tetragonal ordered Hf$_{0.5}$Zr$_{0.5}$O$_2$ (P$\bar{4}$m2) by WC (remark: doubtful) → directionally averaged hole effective mass (harmonic mean) 1.594 m_0
h-BN (P63/mmc), +1% uniaxial strain along [0001] by optB88-vdW (remark: doubtful) → directionally averaged hole effective mass (harmonic mean) 0.987 m_0
tetragonal PbCd$_4$S$_4$Se (I$\bar{4}$m2) by DFT (LDA) (remark: doubtful) → directionally averaged hole effective mass (harmonic mean) 1.424 m_0
monoclinic ordered In$_{0.75}$Ga$_{0.25}$Se$_{0.625}$S$_{0.375}$ (Pm), -0.8% isotropic strain within the (001) plane by DFT (LDA) → directionally averaged hole effective mass (harmonic mean) 0.188 m_0, total energy per atom referenced to zero strain 0.979 meV atom⁻¹, half-trace of the in-plane stress tensor (compression negative) -0.757 GPa
monoclinic ZnSnSi$_2$O$_7$ (C2) by DFT-PBE (remark: doubtful) → directionally averaged hole effective mass (harmonic mean) 2.268 m_0
ilmenite-type MgSnO$_3$ (R$\bar{3}$) by DFT-PBE → directionally averaged hole effective mass (harmonic mean) 1.943 m_0
tetragonal NaLi$_2$CuTiSe$_4$ (P$\bar{4}$2m), -3% isotropic strain within the (001) plane by GLLB-SC (remark: doubtful) → directionally averaged hole effective mass (harmonic mean) 1.386 m_0
trigonal YScGaN$_3$ (P3m1), +2% axial strain in the [11$\bar{2}$0] direction by revPBE → directionally averaged hole effective mass (harmonic mean) 0.644 m_0
zinc-blende AlSb by DFT (r2SCAN) → directionally averaged hole effective mass (harmonic mean) 0.204 m_0 [lab value: hole mass = 0.4 m_e]
tetragonal La$_3$Ti$_2$N$_3$O$_4$ (I$\bar{4}$m2) by DFT (r2SCAN) → directionally averaged hole effective mass (harmonic mean) 0.596 m_0
monoclinic In$_2$GaYN$_4$ (Pm), at 1.5 GPa by DFT-PBEsol → directionally averaged hole effective mass (harmonic mean) 1.879 m_0
orthorhombic ordered Mg$_{0.25}$Cd$_{0.25}$Zn$_{0.5}$O (Amm2), +1.2% isotropic strain within the (001) plane by PBEsol+D3 → directionally averaged hole effective mass (harmonic mean) 0.516 m_0, total energy per atom referenced to zero strain 2.028 meV atom⁻¹, half-trace of the in-plane stress tensor (compression negative) 2.049 GPa
monoclinic ordered CdS$_{0.25}$Se$_{0.5}$Te$_{0.25}$ (Cm), -1% axial strain in the [010] direction by AM05 → directionally averaged hole effective mass (harmonic mean) 0.166 m_0
Hf2ZrO6 (P-3m1), at 15 GPa by DFT (r2SCAN) → directionally averaged hole effective mass (harmonic mean) 0.702 m_0
monoclinic ordered GeS$_{0.25}$Se$_{0.5}$Te$_{0.25}$ (Pm), -2% isotropic strain within the (001) plane by DFT (r2SCAN) → directionally averaged hole effective mass (harmonic mean) 0.362 m_0
tetragonal GeSnO$_3$ (I4/m), at 0.5 GPa by DFT-PBEsol → directionally averaged hole effective mass (harmonic mean) 3.734 m_0
orthorhombic Sr$_3$P$_4$ (Fdd2) by DFT (r2SCAN) (remark: doubtful) → directionally averaged hole effective mass (harmonic mean) 1.290 m_0
cubic Rb2NaSbCl6 (No. 225), on the lattice of Rb2CuSbCl6 by DFT (r2SCAN) → directionally averaged hole effective mass (harmonic mean) 1.968 m_0
monoclinic GeSi$_2$ (C2/m), +3% [100] uniaxial strain, lateral dimensions fixed by DFT-PBE → directionally averaged hole effective mass (harmonic mean) 0.160 m_0, total energy per atom referenced to zero strain 9.478 meV atom⁻¹, uniaxial stress σ (positive in tension) 4.588 GPa
ScPb2SbO6 (P4/mmm) by r²SCAN+rVV10 → directionally averaged hole effective mass (harmonic mean) 0.625 m_0, Hill shear modulus 91.58 GPa, Hill-averaged Young's modulus 231.8 GPa, elastic constant C$_{11}$ 280.2 GPa, elastic constant C$_{12}$ 113.5 GPa
CuInPI (I212121), +4.5% shear strain between [010] and [001] by revPBE (remark: doubtful: the differences between the cells may be largely numerical noise or rounding) → directionally averaged hole effective mass (harmonic mean) 0.204 m_0
tetragonal BaPbSn$_2$O$_6$ (P4/mmm), +1% axial strain in the [001] direction by DFT-PBE (remark: doubtful) → directionally averaged hole effective mass (harmonic mean) 1.477 m_0
GeSi4C5 (I-4), -2% uniaxial strain along [110] by DFT-PBEsol → directionally averaged hole effective mass (harmonic mean) 0.482 m_0, total energy per atom referenced to zero strain 5.425 meV atom⁻¹, uniaxial stress σ (positive in tension) -7.584 GPa
tetragonal HgBr (I4/mmm), +3.38% [110]/[001] shear strain by r²SCAN+D3(BJ) (remark: doubtful) → directionally averaged hole effective mass (harmonic mean) 0.825 m_0